DFT results

When Cr substituting for Pt in Bi2Pt2O7 (Fd-3m) (1 in 8) is calculated with PBEsol (remark: doubtful: the moment doesn't fit the electron count, so bands are partly filled on this k-mesh), the net spin magnetisation per cell is 2.108 Bohr magnetons and the maximum local spin moment is 1.978 Bohr magnetons.
We ran LDA on CrScAs2(11-20) (R-3m, #166) (5.6 Å thick layer) and found that its density of states within about 0.2 eV of the Fermi energy is 0.798 states/eV per atom, its spin polarization around the Fermi energy is 53.46 % and its maximum local spin moment is 3.042 Bohr magnetons.
We ran MACE-MPA-0 (machine-learned potential) on Ga2CuPd3(010) (Ibam, #72) (6.6 Å thick layer) and found that its specific surface energy is 0.95 J/m².
When Cu2GeSSe2 (Cm, #8) is calculated with PBEsol, the density of states within about 0.4 eV of the Fermi energy is 0.243 states/eV per atom.
We ran LDA on Hg4CdS2Se3(100) (Imm2, #44) (8.5 Å thick layer) and found that its ionization potential is 5.57 eV.
We ran WC on AlRbPH (P63mc, #186) and found that its average electron effective mass is 0.42 m0.
We ran r²SCAN on a neutral Ta monovacancy (site 1 of 2) in V3Ta2HfC6 (P4mm, #99) (48-atom host supercell, chemical potentials taken from the elemental phases) and found that its E_f is 4.59 eV.
We ran SOGGA on a neutral Mg monovacancy (site 3 of 3) in ZnMg2O3 (Cmmm, #65) (48-atom supercell) and found that its computed E_LUMO − E_HOMO is 0.000 eV.
When PdCs2S2(010) (Immm, #71) (7.4 Å thick layer) is calculated with mTASK, the E_vac − E_CBM is 1.06 eV.
When Al2Pt5Ni (I4/mmm, #139) is calculated with r²SCAN, the calculated density is 15.89 g cm⁻³, the mean distance to the closest neighbouring atom is 2.704 Å, the lattice constant a is 5.500 Å, the c-axis lattice parameter is 7.517 Å, the average bond length from Ni to its 12 closest atoms is 2.720 Å and the average bond length from Pt to its 12 closest atoms is 2.720 Å.
We ran M08-SO on a Cu atom occupying a Mg lattice site in ZnHgMg2Se4 (I-42m, #121) (on 1 of 8 sublattice sites) and found that its computed widest band gap in the vicinity of the Fermi level is 1.379 eV, its computed E_LUMO − E_HOMO is 0.000 eV, its net spin magnetisation per cell is 1 Bohr magnetons and its maximum local spin moment is 0.185 Bohr magnetons.
When AgScSe2(001) (P212121, #19) (19.6 Å thick layer) is calculated with vdW-DF-cx, the E_vac − E_CBM is 4.76 eV.
When Ga2PdPtCa (P4/nmm, #129) is calculated with PBEsol (remark: without LO-TO splitting), the highest Γ-point phonon frequency is 233 1/cm.
We ran r²SCAN on GaRu2Sc2Hf (I4/mmm, #139) and found that its calculated density is 8.704 g cm⁻³, its mean distance to the closest neighbouring atom is 2.767 Å, its lattice constant a is 4.631 Å, its c-axis lattice parameter is 19.23 Å, its average bond length from Sc to its 14 closest atoms is 3.003 Å and its average bond length from Hf to its 14 closest atoms is 3.003 Å.
We ran r²SCAN on a Sc atom occupying a Zr lattice site (site 2 of 2) in TiZr2HfN4 (P3m1, #156) (on 1 of 8 sublattice sites) and found that its lattice constant a is 3.113 Å, its c-axis lattice parameter is 10.76 Å, its average nearest-neighbor distance at the 6-coordinate dopant site is 2.263 Å and its volumetric strain based on volume per atom is -0.406 %.
When thortveitite (scandium disilicate) (C2/m, #12) is calculated with HSE06, the computed widest band gap in the vicinity of the Fermi level is 6.366 eV and the computed E_LUMO − E_HOMO is 6.366 eV.
When VTi3C3(001) (Cmcm, #63) (6.5 Å thick layer) is calculated with r²SCAN, the density of states within about 0.2 eV of the Fermi energy is 0.463 states/eV per atom.
When a 2D sheet of Zr3Hf2S7Se3 (Cm, #8) (1L) is calculated with r²SCAN+D3(BJ), the computed bandgap is 1.14 eV.
We ran r²SCAN on CrW4NbTiTa (Cm, #8) and found that its calculated density is 14.53 g cm⁻³, its mean distance to the closest neighbouring atom is 2.644 Å, its average bond length from Nb to its 14 closest atoms is 2.951 Å and its average bond length from Ti to its 14 closest atoms is 2.940 Å.
When In substituting for Si in Hf2ZrSiC4 (P3m1) (1 in 4) is calculated with r²SCAN, the substitution energy E_sub is 1.46 eV.
We ran rMS-RPBEl on Fe2Pd9Bi (P4/mmm) and found that its density of states within about 0.4 eV of the Fermi energy is 0.763 states/eV per atom, its spin polarization around the Fermi energy is -38.30 % and its maximum local spin moment is 3.520 Bohr magnetons.
When In4Rh5Mn (P4/mmm, #123) is calculated with PBEsol, the magnetic moment is 0.45 μB/atom.
We ran vdW-DF3-opt2 on Hf6CN2(11-20) (P-31m, #162) (8.3 Å thick layer) (remark: doubtful) and found that its density of states within about 0.2 eV of the Fermi energy is 1.069 states/eV per atom.
When a Si atom occupying a Sb lattice site (site 3 of 3) in BiSb3Se6 (Cm, #8) (on 1 of 9 sublattice sites) is calculated with r²SCAN+rVV10, the net spin magnetisation per cell is 1 Bohr magnetons and the maximum local spin moment is 0.216 Bohr magnetons.